RuAg7 (I4/mmm) was studied in PBEsol, where its magnetization M equals 0.00 μ_B/atom.